Computed values

According to MEAM (force field), α-titanium (P63/mmc, no. 194) ([11-20] axis strained uniaxially by +0.5%) has an energy relative to the unstrained cell of 0.165 meV/atom and a uniaxial stress, positive in tension of 0.596 GPa.
According to PBEsol, InAl3PAs3 (Pmm2, no. 25) ([010] axis strained uniaxially by -1%) has an energy relative to the unstrained cell of 0.741 meV/atom and a uniaxial stress, positive in tension of -1.018 GPa.
At the MACE-MPA-0 (machine-learned potential) level, Hf2TiMnAl3 (P6mm, no. 183) ([11-20] axis strained uniaxially by -2%) shows an energy relative to the unstrained cell of 3.333 meV/atom and a uniaxial stress, positive in tension of -3.128 GPa.
At the MACE-MPA-0 (machine-learned potential) level, Hf2ZrGa3 (Cmmm, no. 65) (ε_biax = +0.75% in the (001) plane) shows an energy relative to the unstrained cell of 0.955 meV/atom and a mean in-plane stress, positive in tension of 1.087 GPa.
At the r2SCAN level, Sc3AlN4 (Pm-3m) (-0.75% uniaxial strain along [001]) shows an energy relative to the unstrained cell of 0.783 meV/atom and a uniaxial stress, positive in tension of -2.817 GPa.
At the r2SCAN+SOC level, MgGaAlSeS2Te (P1, no. 1) (ε_biax = +0.8% in the (001) plane) shows an energy relative to the unstrained cell of 0.456 meV/atom and a mean in-plane stress, positive in tension of 0.353 GPa.
At the r2SCAN level, RbCdCl3 (rubidium cadmium chloride) (P63/mmc, no. 194) (ε_biax = -1.5% in the (10-10) plane) shows an energy relative to the unstrained cell of 1.589 meV/atom and a mean in-plane stress, positive in tension of -0.601 GPa.
At the MACE-MPA-0 (machine-learned potential) level, D022 vanadium trialuminide (ε_biax = +1% in the (110) plane) shows an energy relative to the unstrained cell of 2.826 meV/atom and a mean in-plane stress, positive in tension of 3.130 GPa.
According to r2SCAN+SOC, Sr2OIBr (Ima2, no. 46) (ε_biax = -1.5% in the (100) plane) has an energy relative to the unstrained cell of 1.948 meV/atom and a mean in-plane stress, positive in tension of -0.735 GPa.
At the PET-MAD-S 1.6 (machine-learned potential) level, Cu4Zr2Se3S3 (Cm) (-4.5% biaxial strain in the (001) plane) shows an energy relative to the unstrained cell of 29.53 meV/atom and a mean in-plane stress, positive in tension of -5.486 GPa.
At the r2SCAN level, ordered Ga0.5Al0.5N (P4/mmm, no. 123) (+2% biaxial strain in (100), no Poisson relaxation) shows an energy relative to the unstrained cell of 14.21 meV/atom and a mean in-plane stress, positive in tension of 12.47 GPa.
According to SevenNet-l3i5 (machine-learned potential), Mg2SiO4 (magnesium orthosilicate) (Cmc21, no. 36) (ε_biax = -1.2% in the (001) plane) has an energy relative to the unstrained cell of 2.706 meV/atom and a mean in-plane stress, positive in tension of -4.109 GPa.
At the PBEsol level, Cs2Ac2SeS3 (Pm, no. 6) ([100] axis strained uniaxially by +0.8%) shows an energy relative to the unstrained cell of 0.353 meV/atom and a uniaxial stress, positive in tension of 0.410 GPa.
At the PET-OMat-S (machine-learned potential) level, SrAl2S4 (I422) (+0.8% biaxial strain in the (110) plane) shows an energy relative to the unstrained cell of 0.851 meV/atom and a mean in-plane stress, positive in tension of 0.698 GPa.
According to r2SCAN, InGa4PAs4 (R3m) (+1.5% biaxial strain in the (0001) plane) has an energy relative to the unstrained cell of 5.037 meV/atom and a mean in-plane stress, positive in tension of 2.243 GPa.
According to PET-OMAD-S (machine-learned potential), B2NP (Pmc21, no. 26) (-3.6% biaxial strain in (100), no Poisson relaxation) has an energy relative to the unstrained cell of 49.11 meV/atom and a mean in-plane stress, positive in tension of -27.11 GPa.
At the WC level, CsPb2F5 (I4/mmm) (+0.8% uniaxial strain along [100]) shows an energy relative to the unstrained cell of 0.230 meV/atom and a uniaxial stress, positive in tension of 0.525 GPa.
At the r2SCAN level, Sr2HfS4 (Pbam, no. 55) ([010] axis strained uniaxially by +0.5%) shows an energy relative to the unstrained cell of 0.093 meV/atom and a uniaxial stress, positive in tension of 0.240 GPa.
According to r2SCAN+rVV10, SrRu2O6 (P-31m, no. 162) (ε_biax = +1.6% in the (10-10) plane) has an energy relative to the unstrained cell of 2.478 meV/atom and a mean in-plane stress, positive in tension of 1.934 GPa.
According to optPBE-vdW, Sb4Se3 (R-3m, no. 166) ([1-100] axis strained uniaxially by -1%) has an energy relative to the unstrained cell of 0.510 meV/atom and a uniaxial stress, positive in tension of -0.536 GPa.
At the MACE-MPA-0 (machine-learned potential) level, HgTe (F-43m) (-4.5% biaxial strain in the (001) plane) shows an energy relative to the unstrained cell of 18.68 meV/atom and a mean in-plane stress, positive in tension of -1.787 GPa.
According to MACE-MPA-0+D3(BJ) (machine-learned potential), ZrSn2S2Se4 (P3m1) (-2.4% uniaxial strain along [0001]) has an energy relative to the unstrained cell of 1.478 meV/atom and a uniaxial stress, positive in tension of -0.809 GPa.
According to LDA, Mg2AgGaSe4 (I-42m, no. 121) (strained +2.25% in shear between [100] and [001]) has an energy relative to the unstrained cell of 1.048 meV/atom and a shear stress of 0.585 GPa.
At the mBEEF level, Ag2CdZrS4 (I-42m, no. 121) (ε_biax = -1.5% in the (100) plane) shows an energy relative to the unstrained cell of 1.645 meV/atom and a mean in-plane stress, positive in tension of -0.617 GPa.
According to r2SCAN, Al4SiC4 (P63mc, no. 186) (ε_biax = -0.75% in the (0001) plane) has an energy relative to the unstrained cell of 1.954 meV/atom and a mean in-plane stress, positive in tension of -3.786 GPa.
At the PBEsol level, NaCaLuH6 (P-6, no. 174) (ε_biax = -1.5% in the (0001) plane) shows an energy relative to the unstrained cell of 1.732 meV/atom and a mean in-plane stress, positive in tension of -1.796 GPa.
At the GFN1-xTB (tight binding) level, InAl5As3P3 (P3m1) (-3% biaxial strain in the (0001) plane, other dimensions held) shows an energy relative to the unstrained cell of 20.75 meV/atom and a mean in-plane stress, positive in tension of -5.295 GPa.
According to PBEsol, Ga2Se2Te (I41md) (-1% uniaxial strain along [001]) has an energy relative to the unstrained cell of 0.326 meV/atom and a uniaxial stress, positive in tension of -0.371 GPa.
According to PBEsol, Be6S5O (P31m, no. 157) (ε_biax = +1.6% in the (0001) plane) has an energy relative to the unstrained cell of 4.988 meV/atom and a mean in-plane stress, positive in tension of 3.905 GPa.
At the r2SCAN level, delafossite copper(I) aluminate (R-3m, no. 166) (ε_biax = -2% in the (11-20) plane) shows an energy relative to the unstrained cell of 13.71 meV/atom and a mean in-plane stress, positive in tension of -11.04 GPa.
According to LDA, 2H-tin(IV) sulfide (ε_biax = -0.8% in the (10-10) plane) has an energy relative to the unstrained cell of 0.955 meV/atom and a mean in-plane stress, positive in tension of -0.749 GPa.
At the PBEsol level, scheelite yttrium niobate (ε_biax = +0.8% in the (001) plane) shows an energy relative to the unstrained cell of 1.618 meV/atom and a mean in-plane stress, positive in tension of 2.629 GPa.